Calculated properties

Task: estimate the r2SCAN+rVV10 result for an antiparallel bilayer of GaSe-type AlS on GaS with its upper layer shifted 7/12 of the cell's long diagonal from AbbA AccA stacking (sites lettered from the bottom, anions in capitals, strained to a common lattice, AbbA BaaB is at 1/3) (remark: not checked against measurements).
Answer: energy relative to AbbA BaaB stacking 9.91 meV per unit cell, interlayer spacing between the facing atomic planes 3.294 Å and electrostatic potential step (vacuum above minus below) 32.6 mV

Q: What does r2SCAN ΔSCF on r2SCAN+rVV10 geometries give for a surface O atom (bonded to Ir, and to Ti of the adsorbate; 0.8 Å above the adsorbate-free surface's top heavy atom) beside intact adsorbed TiBr4 on Ir(111), with a quarter layer of O in fcc hollows (2×2) (coverage 0.98 per nm²) (remark: its lab check passed, but had no case like this; at best metastable, as a reacted form is lower; a bond of the surface opens)?
A: The core-level O 1s binding energy (from the Fermi level, calibrated to one measured line) is 529.72 eV.

Q: What does r²SCAN give for an O atom (bonded to 3 In and 1 Zn; 2.76 Å from the defect) at interstitial H (charge -1; as H on metal; nearest metals Zn at 1.8 Å, In at 1.9 Å, Zn at 2.3 Å, Zn at 2.9 Å and In at 3.5 Å) in In-Zn-O in the amorphous phase (In:Zn at. ratio 2:1) (remark: not checked against measurements; a learned potential made the glass; usually not the lowest form at this charge; without the cell's charged background, about 0.2 eV higher per unit of positive charge; with the core hole its sign may differ)?
A: The initial-state O 1s binding-energy shift (relative to its element's mean in the defect-free film) is -0.06 eV and the initial-state O 1s binding-energy shift (relative to the same atom without the defect) is -0.05 eV.

Task: estimate the HSE result for the B-vacancy pair (B$_{\mathrm{Si}}$–v$_{\mathrm{O}}$) in hafnon (hafnium silicate) (charge 0, spin 1/2, about Cs symmetry, nucleus: Hf with 7 O at 2.10 to 2.26 Å, with the most spin).
Answer: net spin on the atom (in its Voronoi cell) 0.330 electrons, net s spin on the atom (in its PAW sphere) 0.006 electrons, net p spin on the atom (in its PAW sphere) 0.009 electrons and net d spin on the atom (in its PAW sphere) 0.163 electrons

Task: estimate the HSE06-D3(BJ)//r2SCAN+rVV10 result for the etch step *SbH2 + *SbH → *Sb + SbH3(g) (SbH3 forming from SbH2 and a neighbouring SbH; once the site has reacted with 3 HCl) on bare GaSb(110) (1.58 nm² cell) (remark: not checked against measurements; a better way to the gas may need less; a higher saddle may lie on the way; includes a rearrangement after desorption; other bonds change too; the initial surface may have a lower form; the path doesn't form the gaseous product).
Answer: overall barrier (largest rise from any state to a later one, desorption included) 2.22 eV

Q: What does rev-vdW-DF2 with HSE06 band edges give for Se on the F site (Se$_{\mathrm{F}}$) in rutile magnesium fluoride (each chemical potential set to the energy per atom of the pure element) (remark: not checked against measurements)?
A: The formation energy with Fermi level in mid gap is 8.36 eV and the most stable charge with Fermi level in mid gap is 0.00 e.

Q: What does r²SCAN give for bromine trapped by the nitrogen vacancy in Ta$_{2}$N (ditantalum nitride) (space group P$\bar{3}$1m) (symmetry-distinct N site of lowest energy, 6 Br–Ta and 3 Br–N contacts)?
A: The shortest Br-Ta distance is 2.43 Å, the shortest Br-N distance is 3.11 Å and the distance of Br from the nearest ideal N site (a vacated one) is 0.00 Å.

Task: estimate the PBEsol on rescaled r2SCAN geometries result for a freestanding 1.48-nm-thick (110)-oriented thin film of OsAl (space group Pm$\bar{3}$m) (7-atomic-layer-thick film) (remark: this method missed its lab check on elements' work functions).
Answer: work function 4.97 eV

Task: estimate the RPBE//rev-vdW-DF2 result for SiH$_{3}$ on Me-amd-precovered Co/Si-terminated CoSi(100) (3.2 Me-amd/nm²) (1.56 nm² cell, Me-amd: N,N'-dimethylacetamidinate) (remark: the same calculation in rev-vdW-DF2 missed its lab check on clean surfaces; the layer has a lower arrangement that the search missed; the clean surface's cell may differ in width).
Answer: change in adsorption energy from the clean surface (positive if weaker) 0.84 eV

Task: estimate the r2SCAN+rVV10 result for a gain peak (mostly the O-H stretch of hydrogen-bonded OH bonded to Si; the lower in wavenumber of 2 such) in the infrared difference spectrum (after less before, reacting groups only, field normal to the surface, 20 cm-1 line width) of the step O-H* + SiMe3(NMe2) → O-SiMe3* + HNMe2 on α-quartz SiO$_{2}$(0001) with 9.7 geminal SiOH/nm² (slab model with a cell area of 1.4 nm²) (remark: such values missed their lab check in r2SCAN+rVV10; the product may have lower forms).
Answer: harmonic wavenumber 3338 cm-1

Q: What does r2SCAN on HSE06 geometries give for the C-Mg pair (C$_{\mathrm{O}}$–Mg$_{\mathrm{Ga}}$) in β-gallium oxide (charge +2, spin 1/2, on the O site with 3 Ga at a mean 1.91 Å and the Ga site with 6 O at a mean 2.00 Å, about C1 symmetry, nucleus: Ga with 5 O at 1.88 to 2.05 Å, 2.49 Å from the atom with the most spin)?
A: The quadrupole coupling eQVzz/h of ⁶⁹Ga is 25.5 MHz and the net spin on the atom (in its Voronoi cell) is 0.025 electrons.

Q: What does HSE give for Hf on Al's site next to Li on Al's site in wurtzite AlN (space group P63mc) (charge 0, spin 1/2, about C1 symmetry, nucleus: N with 4 Al at 1.88 to 1.90 Å, 2.89 Å from the atom with the most spin)?
A: The principal ¹⁴N hyperfine value (smallest in size) is 0.88 MHz, the principal ¹⁴N hyperfine value (middle in size) is 0.89 MHz, the principal ¹⁴N hyperfine value (largest in size) is 9.15 MHz and the core-polarization part of the isotropic ¹⁴N hyperfine coupling is -2.58 MHz.

Task: estimate the ωB97M-V/SMD//B3LYP-D4 result for OH⁻-induced splitting of Zr(OH)$_{3}$-OZr(OH)$_{3}$ (ZrO$_{2}$ model cluster) at its Zr–O bond under aqueous conditions (1 M etchant, +4 explicit H2O, hydrolytic cleavage) (remark: this method missed its lab check; the metal has fewer neighbors than in many solids, so may react far more easily than its film; the metal may hold too few waters; ωB97M-V's barriers on metals are below measured ones; forms with a further bridge, which can be much lower, were left out).
Answer: Gibbs energy barrier at 25 °C (largest rise from the reactants or any minimum reached first) 45.8 kJ/mol and log10 of the Eyring rate per bond in s⁻¹ (25 °C, 1 mol/L of etchant) 4.8

Q: What does ωB97X-D3(BJ) give for gaseous ScH3?
A: The dipole moment is 0.05 D.

Q: What does r2SCAN with HSE06 band edges give for Rh on the Zr site (Rh$_{\mathrm{Zr}}$) in Pb$_{2}$ZrTiO$_{6}$ (PZT 50/50) (space group R3m) (remark: less sure for a partly filled d or f shell; a charge may not be stable; the host's gap is unsure)?
A: The transition level above valence band (+1/0) is 0.97 eV, the transition level below conduction band (+1/0) is 2.91 eV, the transition level above valence band (0/-1) is 1.19 eV and the transition level below conduction band (0/-1) is 2.69 eV.

Q: What does r²SCAN give for a Ga atom (bonded to 5 O; 2.98 Å from the defect) at an O vacancy holding one H (charge -1; as H on metal; the missing O was bonded to 2 In and 1 Ga; nearest metals Ga at 1.9 Å, In at 2.1 Å, In at 2.3 Å, In at 3.2 Å and Ga at 3.3 Å) in In-Ga-O in the amorphous phase (In:Ga at. ratio 2:1) (remark: not checked against measurements; a learned potential made the glass; metals trap two of the electrons, and in HSE06 such forms are almost never as stable as charge +1; without the cell's charged background, about 0.2 eV higher per unit of positive charge; with the core hole its sign may differ)?
A: The initial-state Ga 1s binding-energy shift (relative to its element's mean in the defect-free film) is -0.01 eV and the initial-state Ga 1s binding-energy shift (relative to the same atom without the defect) is -0.27 eV.

Task: estimate the r²SCAN result for PtAl$_{2}$ (platinum dialuminide) (space group Fm$\bar{3}$m) (fluorite phase, compressive loading parallel to [100], uniaxial stress condition) (remark: past the first instability in r2SCAN).
Answer: strain energy (at 24% compressive strain) 692.8 meV/atom, strain energy (at 26% compressive strain) 878.4 meV/atom, strain energy (at 28% compressive strain) 1103.8 meV/atom and strain energy (at 30% compressive strain) 1376.7 meV/atom

Task: estimate the HSE06 on r2SCAN geometries result for an O atom (bonded to 3 Ga at 1.85 to 1.91 Å) (the lower in coupling of 2 such) in Ga-Zn-O in the amorphous phase (Ga:Zn at. ratio 5:1) (melt-quench model no. 6, without defects) (remark: such values missed their lab check; a learned potential made the glass).
Answer: quadrupole coupling C_Q of ¹⁷O 5.93 MHz

Task: estimate the r²SCAN result for InGaZnO4 (R3m) with Ce on 11.1% of the Zn sites (1.4×10²¹ cm⁻³) (crystal with Ga and Zn in separate layers, periodic array of neutral dopants, at the undoped r2SCAN lattice, no spin-orbit coupling) (remark: the same calculation in HSE06 missed its lab check).
Answer: calculated change in the band gap (undoped host with as many electrons in jellium) -0.002 eV, rise of the absorption edge (undoped host with as many electrons in jellium) 1.354 eV, optical effective mass (undoped host with as many electrons in jellium) 0.465 m_e and unscreened plasma energy (undoped host with as many electrons in jellium) 2.01 eV

Task: estimate the optB88-vdW//rev-vdW-DF2 result for SiF$_{3}$N(CH$_{3}$)$_{2}$* dissociation to SiF$_{2}$N(CH$_{3}$)$_{2}$* and F* on C54-phase TiSi$_{2}$(131) with mixed Si/Ti termination (indexed with a < b < c) (remark: the same calculation in rev-vdW-DF2 missed its lab check; DFT didn't follow the whole path).
Answer: activation barrier from the adsorbed reactant 0.24 eV and energy of the transition state relative to the gas-phase reactant -0.95 eV

Q: What does r2SCAN ΔSCF on r2SCAN+rVV10 geometries give for a surface O atom (bonded to 2 La, and to Al of the adsorbate; accepting an H bond from O; 0.4 Å below the adsorbate-free surface's top heavy atom) beside the adsorbed product of the step O-H* + O-AlMe2* → (O)2AlMe* + CH4 (earlier: AlMe3 monomer binds at O-H and loses Me as CH4) on hydroxylated hexagonal La2O3(0001), with 10.0 OH per nm² (coverage 0.83 per nm²) (remark: its lab check passed, but had no case like this; one of several forms of this termination; the surface is metastable, as it has a lower form; the substrate's O line converged slowly; the product may have lower forms; a little less sure, as it converged slowly)?
A: The core-level O 1s binding-energy shift (relative to the substrate's own line) is 0.51 eV and the final-state (screening) part of the O 1s shift (relative to the substrate's own line) is 0.58 eV.

Task: estimate the PBEsol on HSE06 geometries result for Fe on the B site (Fe$_{\mathrm{B}}$) in c-boron nitride (charge -1, spin 2, about D2d symmetry, nucleus: N with 4 B at 1.56 to 1.59 Å, 3.0 Å from the atom with the most spin, mean of 8 alike) (remark: not a gapped ground state in this method).
Answer: isotropic ¹⁴N hyperfine coupling a 0.56 MHz, axial ¹⁴N hyperfine coupling b (A∥ = a + 2b) 0.20 MHz, quadrupole coupling eQVzz/h of ¹⁴N -0.20 MHz and net spin on the atom (in its Voronoi cell) 0.007 electrons

Q: What does transition-state theory on HSE06-D3(BJ)//r2SCAN+rVV10 give for the reaction Si-H* + Cu(acac)2 → Si-Cu(acac)* + Hacac (ligand exchange on a hydrogen-ended surface) on Si(100)-(2×1), with one H on each dimer atom (1.18 nm² cell) (remark: not checked against measurements; crowded by its periodic images)?
A: The log10 of the rate constant of crossing the barrier in s⁻¹ (from the adsorbed state, 100 °C) is -5.4, the log10 of the rate constant of crossing the barrier in s⁻¹ (from the adsorbed state, 200 °C) is -1.6, the log10 of the rate constant of crossing the barrier in s⁻¹ (from the adsorbed state, 300 °C) is 1.0 and the log10 of the rate constant of crossing the barrier in s⁻¹ (from the adsorbed state, 400 °C) is 2.7.

Task: estimate the HSE06-D3(BJ)//r2SCAN+rVV10 result for the etch step PF3(g) → F (on 1 Ga) + PF2 (on 1 P) (PF3 breaking its P-F bond) on GaP(110) at zero adsorbate coverage (in-plane supercell area: 1.25 nm2) (remark: not checked against measurements).
Answer: activation barrier (from the adsorbed state) 0.65 eV, transition-state energy (relative to the separated reactants) 0.05 eV, reverse barrier 0.39 eV and overall barrier (largest rise from any state to a later one) 0.65 eV

Task: estimate the binary-encounter-Bethe (BEB) theory on Hartree-Fock orbitals with an ωB97M-V threshold result for gaseous Cu(nacnac)(C2H4) (name: (N,N'-dimethyl-2,4-pentanediiminato)(ethylene)copper) (remark: not checked against measurements).
Answer: electron-impact ionization rate coefficient (Maxwellian electrons, kT = 2 eV) 1.4e-15 m³/s, electron-impact ionization rate coefficient (Maxwellian electrons, kT = 3 eV) 7.4e-15 m³/s, electron-impact ionization rate coefficient (Maxwellian electrons, kT = 5 eV) 3.8e-14 m³/s and electron-impact ionization rate coefficient (Maxwellian electrons, kT = 10 eV) 1.8e-13 m³/s

Task: estimate the r²SCAN result for an O atom (bonded to 2 In, 1 Ga and 1 Zn; to 1 In, 1 Ga and 1 Zn without the defect; 3.42 Å from the defect) at interstitial H (charge -1; as a hydroxyl; nearest metals Ga at 2.4 Å, Zn at 2.5 Å, In at 2.6 Å, In at 2.8 Å and In at 2.9 Å) in amorphous multicomponent oxide with In, Ga and Zn cations in a mole ratio of 3:1:1 (remark: such values missed their lab check; a learned potential made the glass; it may ionize in a larger cell; metals trap two of the electrons, and in HSE06 such forms are almost never as stable as charge +1; includes a lasting rearrangement of the glass).
Answer: quadrupole coupling C_Q of ¹⁷O 4.03 MHz and field-gradient asymmetry η 0.69

Task: estimate the RPBE on r2SCAN geometries result for Sb at an Ru site in a-Ru$_{46}$W$_{28}$N$_{26}$ (mean value over the sites sampled) (remark: not checked against measurements; a learned potential made the glass; only 2 sites gave a value).
Answer: substitution energy (against bulk Sb and bulk Ru) 0.22 eV

Q: What does r²SCAN give for Zn diffusing by the vacancy mechanism in MoP (molybdenum phosphide) (space group P$\bar{6}$m2) (substitutional on the Mo site, paired with V_Mo) (remark: a structure wasn't relaxed in its final electronic state)?
A: The Bader charge of Zn (in the lowest state) is 0.72 e, the magnetic moment of Zn (in the lowest state) is 0 μB, the relaxation volume (in the lowest state) is 1.2 Å³, the shortest Zn-P distance (in the lowest state) is 2.48 Å and the shortest Zn-Mo distance (in the lowest state) is 3.07 Å.

Task: estimate the ωB97X-D3(BJ) result for the transition state for the gas-phase protolysis reaction TaH$_{2}$I$_{3}$ + H$_{2}$ → TaH$_{3}$I$_{2}$ + HI (on the singlet surface).
Answer: magnitude of the imaginary frequency 639 cm-1 and total Hirshfeld charge on the first reactant's atoms 0.02 e

Q: What does GGA-PBEsol give for rock salt Al0.75Sc0.25N with C on 2.08% of the anion sites and O on 2.08% of the anion sites (fully relaxed, single Al$_{36}$Sc$_{12}$CN$_{46}$O SQS) (remark: not checked against measurements)?
A: The lattice constant a is 4.176 Å.

Task: estimate the HSE06 on r2SCAN geometries result for diamond (Fd-3m) with Sb_C defects at a concentration of 2.8×10²¹ cm⁻³ (site fraction 1.56%) (periodic charge-neutral doping, pristine r2SCAN lattice constants, SOC not included) (remark: not checked against measurements).
Answer: shift of the valence band edge on doping (aligned at the host's cores) 0.142 eV, spectral weight kept by the valence band edge 88 %, share of the valence band edge on Sb 7.8 %, shift of the conduction band edge on doping (aligned at the host's cores) -0.266 eV, spectral weight kept by the conduction band edge 95 % and share of the conduction band edge on Sb 11 %

Task: estimate the RPBE on r2SCAN geometries result for Os migration by the vacancy mechanism in ZrSi2 (space group Cmcm) (on Zr's site, paired with a vacancy of Zr, axes c < a < b) (remark: the same calculation in r2SCAN missed its lab check; an upper bound).
Answer: activation energy of diffusion at a fixed vacancy concentration 3.27 eV